Calculated properties

Compound & Space group & Method & Result \\
\hline
Cd1 Cl4 Li2 & C2 & r2SCAN+rVV10 & E$_{f}$ -1.79 eV per atom \\
ThTi2N4 & Fd-3m & r²SCAN & ρ 7.00 g/cc; formation energy with respect to competing phases 200 meV per atom; cohesive energy (E$_{coh}$) 6.48 eV per atom \\
Pt1 Sc1 Zn1 & Cmcm & PBE & elastic shear modulus 48.9 GPa; Young's modulus (Y) 129 GPa \\
BIBO (BiBO) & - & r²SCAN & relative mass loss Δm/m$_{0}$ for the first O$_{2}$ release step 7.1 % \\
Ag1 Na1 O2 & C2/c & r²SCAN & ρ 5.46 g/cc; formation energy with respect to competing phases 36 meV per atom; cohesive energy (E$_{coh}$) 3.16 eV per atom \\
Mn(HCO3)2 & P21/c & r2SCAN+U+rVV10 & magnetic moment per atom 0.00 μ_B/atom \\
Co1 In2 Rh1 & P4/mmm & PBE & E$_{f}$ -0.12 eV per atom \\
In1 K1 S4 Sc2 & R$\bar{3}$m & r2SCAN+rVV10 & mean atomic volume 22.5 Å3/atom \\
Al2 Cr1 Zn1 & I4/mmm & r²SCAN & largest atomic magnetic moment 2.88 μB; magnetisation μ$_{0M}$ 0.00 T; magnitude of the spin polarization at the Fermi level 0.0 %; FM stabilisation energy against the most favourable competing order -152 meV per magnetic atom \\
Cu1 Eu1 Pt4 & P$\bar{6}$m2 & r²SCAN & E$_{f}$ -0.63 eV per atom \\
K1 La1 Te4 & P4/nbm & r²SCAN & mean atomic volume 36.6 Å3/atom \\
Bi1 Li1 Se2 & P$\bar{3}$m1 & r2SCANh & mean atomic volume 24.4 Å3/atom \\